First-principles data

Within HSE06, anion-substituted WZ AlN ([P] = 8.33% of anions) (fully relaxed Al48P4N44 supercell, single-domain) (remark: not checked against measurements) is found to have a piezoelectric stress coefficient e33 of 1.54 C m⁻², a piezoelectric stress coefficient e31 of -0.50 C m⁻², a piezoelectric stress coefficient e15 of -0.29 C m⁻² and an e31,f of -0.93 C m⁻². polar o-Hf0.5Zr0.5O2 with 6.25% of the cations replaced by Ge (film orientation (111), biaxial strain -2%, alloy model: one Hf15Zr15Ge2O64 SQS, domain state: single, tensor axes: 1 = long axis, 3 = P direction from the fluorite reference) was studied in r2SCAN (remark: not checked against measurements), where its piezoelectric stress coefficient e33 equals -2.25 C m⁻², its piezoelectric stress coefficient e31 equals -2.43 C m⁻², its piezoelectric stress coefficient e32 equals -2.24 C m⁻², its piezoelectric stress coefficient e15 equals -0.41 C m⁻² and its piezoelectric stress coefficient e24 equals 0.99 C m⁻². Within r2SCAN+rVV10, Pca2₁ HfO2 with 6.25% Y on cation sites, compensated by vacancies on 1.56% of O sites (film orientation (001), biaxial strain +2%, alloy model: one Hf30Y2O63 SQS, domain state: single, tensor axes: 1 = long axis, 3 = P direction from the fluorite reference) (remark: not checked against measurements) is found to have a piezoelectric stress coefficient e33 of -1.96 C m⁻², a piezoelectric stress coefficient e31 of -2.72 C m⁻², a piezoelectric stress coefficient e32 of -1.73 C m⁻², a piezoelectric stress coefficient e15 of -0.53 C m⁻² and a piezoelectric stress coefficient e24 of 0.40 C m⁻². Within PBEsol, polar orthorhombic (Pca21) HfO2 with Sr on 3.12% of the cation sites and compensating vacancies on 1.56% of the O sites (stress-free, one quasi-random Hf31SrO63 cell, single domain, axis 1 the long one and 3 along the polarization as counted from fluorite) (remark: not checked against measurements) is found to have a piezoelectric stress coefficient e33 of -1.32 C m⁻², a piezoelectric stress coefficient e31 of -1.44 C m⁻², a piezoelectric stress coefficient e32 of -1.48 C m⁻², a piezoelectric stress coefficient e15 of -0.23 C m⁻² and a piezoelectric stress coefficient e24 of 0.59 C m⁻². Within r2SCAN, wurtzite Zn0.67Mg0.33O doped with 8.33% Ca on the cation sites (single-domain, fully relaxed Zn28Mg16Ca4O48 supercell, one special quasi-random structure) (remark: not checked against measurements) is found to have a piezoelectric stress coefficient e33 of 1.56 C m⁻², a piezoelectric stress coefficient e31 of -0.62 C m⁻², a piezoelectric stress coefficient e15 of -0.44 C m⁻² and an e31,f of -1.59 C m⁻². Within HSE06, polar orthorhombic (Pca21) HfO2 with Si on 6.25% of the cation sites, with the dopants filling adjacent cation planes in turn, normal to the polar phase's c axis (stress-free, Hf30Si2O64 cell, single domain, axis 1 the long one and 3 along the polarization as counted from fluorite) (remark: not checked against measurements) is found to have a piezoelectric stress coefficient e33 of -1.51 C m⁻², a piezoelectric stress coefficient e31 of -2.64 C m⁻², a piezoelectric stress coefficient e32 of -1.37 C m⁻², a piezoelectric stress coefficient e15 of -0.46 C m⁻² and a piezoelectric stress coefficient e24 of 0.40 C m⁻². wurtzite GaN with In on 33.3% of the cation sites ((0001) film at -3% biaxial strain, one quasi-random Ga32In16N48 cell, single domain) was studied in LDA (remark: not checked against measurements), where its piezoelectric stress coefficient e33 equals 0.63 C m⁻², its piezoelectric stress coefficient e31 equals -0.80 C m⁻², its piezoelectric stress coefficient e15 equals -0.54 C m⁻² and its e31,f equals -0.99 C m⁻². Within r2SCAN, wurtzite AlN doped with 16.7% Lu on the cation sites (film orientation (0001), -3% biaxial strain, single quasi-random Al40Lu8N48 supercell, mono-domain) (remark: not checked against measurements) is found to have a piezoelectric stress coefficient e33 of 1.08 C m⁻², a piezoelectric stress coefficient e31 of -0.75 C m⁻², a piezoelectric stress coefficient e15 of -0.54 C m⁻² and an e31,f of -1.13 C m⁻². Within LDA, polar orthorhombic (Pca21) HfO2 with La on 6.25% of the cation sites and compensating vacancies on 1.56% of the O sites ((111) film at -1% biaxial strain, one quasi-random Hf30La2O63 cell, single domain, axis 1 the long one and 3 along the polarization as counted from fluorite) (remark: not checked against measurements) is found to have a piezoelectric stress coefficient e33 of -1.66 C m⁻², a piezoelectric stress coefficient e31 of -1.09 C m⁻², a piezoelectric stress coefficient e32 of -1.41 C m⁻², a piezoelectric stress coefficient e15 of -0.16 C m⁻² and a piezoelectric stress coefficient e24 of 0.68 C m⁻². Within PBEsol, polar o-Hf0.5Zr0.5O2 with 12.5% of the cations replaced by Sn (stress-free, one Hf14Zr14Sn4O64 SQS, monodomain, 1 = long axis, 3 = polarization direction with fluorite as the nonpolar reference) (remark: not checked against measurements) is found to have a piezoelectric stress coefficient e33 of -2.04 C m⁻², a piezoelectric stress coefficient e31 of -2.72 C m⁻², a piezoelectric stress coefficient e32 of -1.90 C m⁻², a piezoelectric stress coefficient e15 of -0.38 C m⁻² and a piezoelectric stress coefficient e24 of 0.51 C m⁻². Within r2SCAN+rVV10, cation–anion codoped Pca2₁ HfO2 (Nb on 6.25% of cation sites, N on 3.12% of anion sites) (stress-free, one Hf30Nb2O62N2 SQS, monodomain, 1 = long axis, 3 = polarization direction with fluorite as the nonpolar reference) (remark: not checked against measurements) is found to have a piezoelectric stress coefficient e33 of -1.39 C m⁻², a piezoelectric stress coefficient e31 of -1.92 C m⁻², a piezoelectric stress coefficient e32 of -1.66 C m⁻², a piezoelectric stress coefficient e15 of -0.32 C m⁻² and a piezoelectric stress coefficient e24 of 0.72 C m⁻². Within r2SCAN, wurtzite Al0.75Sc0.25N doped with 16.7% La on the cation sites (film orientation (0001), -3% biaxial strain, single quasi-random Al28Sc12La8N48 supercell, mono-domain) (remark: not checked against measurements) is found to have a piezoelectric stress coefficient e33 of 1.14 C m⁻², a piezoelectric stress coefficient e31 of -0.79 C m⁻², a piezoelectric stress coefficient e15 of -0.82 C m⁻² and an e31,f of -1.28 C m⁻². polar orthorhombic HfO2 containing Sn on 3.12% of cation sites and uncompensated V_O on 1.56% of O sites (stress-free, one Hf31SnO63 SQS, monodomain, 1 = long axis, 3 = polarization direction with fluorite as the nonpolar reference) was studied in HSE06 (remark: not checked against measurements), where its piezoelectric stress coefficient e33 equals -1.18 C m⁻², its piezoelectric stress coefficient e31 equals -1.89 C m⁻², its piezoelectric stress coefficient e32 equals -1.48 C m⁻², its piezoelectric stress coefficient e15 equals -0.35 C m⁻² and its piezoelectric stress coefficient e24 equals 0.53 C m⁻². N-substituted o-ZrO2 (Pca2₁, polar) with N on 6.25% of anion sites and compensating vacancies on 3.12% of O sites (zero external stress, Zr32O58N4 periodic cell, one domain, index 1 for the long axis and 3 for the polar axis, pointing along P relative to fluorite) was studied in PBEsol (remark: not checked against measurements; the polar phase is strongly distorted; a more distorted form of the stress-free polar phase is lower), where its piezoelectric stress coefficient e33 equals -0.37 C m⁻², its piezoelectric stress coefficient e31 equals -0.37 C m⁻², its piezoelectric stress coefficient e32 equals -0.84 C m⁻², its piezoelectric stress coefficient e15 equals 0.10 C m⁻² and its piezoelectric stress coefficient e24 equals 1.07 C m⁻². Within r2SCAN+rVV10, wurtzite ZnO doped with 16.7% Ca on the cation sites (single-domain, fully relaxed Zn40Ca8O48 supercell, one special quasi-random structure) (remark: not checked against measurements) is found to have a piezoelectric stress coefficient e33 of 1.65 C m⁻², a piezoelectric stress coefficient e31 of -0.67 C m⁻², a piezoelectric stress coefficient e15 of -0.47 C m⁻² and an e31,f of -1.85 C m⁻². wurtzite-type ZnO with lithium substituted on 16.7% and indium on 16.7% of the cation sites (single-domain, fully relaxed Zn32Li8In8O48 supercell, one special quasi-random structure) was studied in LDA (remark: not checked against measurements; the gap is narrow, which makes responses unsure), where its piezoelectric stress coefficient e33 equals 2.13 C m⁻², its piezoelectric stress coefficient e31 equals -0.81 C m⁻², its piezoelectric stress coefficient e15 equals -0.58 C m⁻² and its e31,f equals -2.28 C m⁻². Within r2SCAN, wurtzite AlN doped with O (6.25% of anion sites), charge-compensated by cation vacancies (2.08% of cation sites) ((0001) film at -2% biaxial strain, Al47N45O3 cell, single domain) (remark: not checked against measurements) is found to have a piezoelectric stress coefficient e33 of 1.10 C m⁻², a piezoelectric stress coefficient e31 of -0.72 C m⁻², a piezoelectric stress coefficient e15 of -0.44 C m⁻² and an e31,f of -1.00 C m⁻². Within r2SCAN+rVV10, wurtzite AlN with Li on 2.08% of the cation sites and Si on 4.17% of the cation sites (stress-free, one quasi-random Al45Si2LiN48 cell, single domain) (remark: not checked against measurements) is found to have a piezoelectric stress coefficient e33 of 1.52 C m⁻², a piezoelectric stress coefficient e31 of -0.59 C m⁻², a piezoelectric stress coefficient e15 of -0.32 C m⁻² and an e31,f of -1.02 C m⁻². polar orthorhombic (Pca21) HfO2 with Sc on 12.5% of the cation sites and compensating vacancies on 3.12% of the O sites ((111) film at -2% biaxial strain, one quasi-random Hf28Sc4O62 cell, single domain, axis 1 the long one and 3 along the polarization as counted from fluorite) was studied in r2SCAN+rVV10 (remark: not checked against measurements), where its piezoelectric stress coefficient e33 equals -0.95 C m⁻², its piezoelectric stress coefficient e31 equals -0.31 C m⁻², its piezoelectric stress coefficient e32 equals -1.25 C m⁻², its piezoelectric stress coefficient e15 equals 0.15 C m⁻² and its piezoelectric stress coefficient e24 equals 0.62 C m⁻². polar o-HfO2 with 6.25% of the cations replaced by Sn (film orientation (111), biaxial strain 0%, alloy model: one Hf30Sn2O64 SQS, domain state: single, tensor axes: 1 = long axis, 3 = P direction from the fluorite reference) was studied in r2SCAN (remark: not checked against measurements), where its piezoelectric stress coefficient e33 equals -1.65 C m⁻², its piezoelectric stress coefficient e31 equals -2.50 C m⁻², its piezoelectric stress coefficient e32 equals -1.67 C m⁻², its piezoelectric stress coefficient e15 equals -0.42 C m⁻² and its piezoelectric stress coefficient e24 equals 0.52 C m⁻². Within r2SCAN, polar orthorhombic (Pca21) Hf0.5Zr0.5O2 with Y on 6.25% of the cation sites and compensating vacancies on 1.56% of the O sites (stress-free, one quasi-random Hf15Zr15Y2O63 cell, single domain, axis 1 the long one and 3 along the polarization as counted from fluorite) (remark: not checked against measurements) is found to have a piezoelectric stress coefficient e33 of -1.25 C m⁻², a piezoelectric stress coefficient e31 of -1.53 C m⁻², a piezoelectric stress coefficient e32 of -1.55 C m⁻², a piezoelectric stress coefficient e15 of -0.24 C m⁻² and a piezoelectric stress coefficient e24 of 0.64 C m⁻². Within r2SCAN, wurtzite Al0.67Sc0.33N doped with 16.7% La on the cation sites (film orientation (0001), +2% biaxial strain, single quasi-random Al24Sc16La8N48 supercell, mono-domain) (remark: not checked against measurements) is found to have a piezoelectric stress coefficient e33 of 2.38 C m⁻², a piezoelectric stress coefficient e31 of -0.60 C m⁻², a piezoelectric stress coefficient e15 of -0.32 C m⁻² and an e31,f of -2.05 C m⁻². polar Pca2₁ ZrO2 with cation-site fractions of 6.25% La and 6.25% Ta (film orientation (001), biaxial strain -2%, alloy model: one Zr28La2Ta2O64 SQS, domain state: single, tensor axes: 1 = long axis, 3 = P direction from the fluorite reference) was studied in LDA (remark: not checked against measurements), where its piezoelectric stress coefficient e33 equals -1.53 C m⁻², its piezoelectric stress coefficient e31 equals -0.54 C m⁻², its piezoelectric stress coefficient e32 equals -1.62 C m⁻², its piezoelectric stress coefficient e15 equals 0.05 C m⁻² and its piezoelectric stress coefficient e24 equals 1.12 C m⁻². wurtzite Al0.67Sc0.33N co-doped with Mg on 4.17% of cation sites and O on 4.17% of anion sites (single-domain, fully relaxed Al30Sc16Mg2N46O2 supercell, one special quasi-random structure) was studied in LDA (remark: not checked against measurements), where its piezoelectric stress coefficient e33 equals 3.26 C m⁻², its piezoelectric stress coefficient e31 equals -0.89 C m⁻², its piezoelectric stress coefficient e15 equals -0.24 C m⁻² and its e31,f equals -3.70 C m⁻².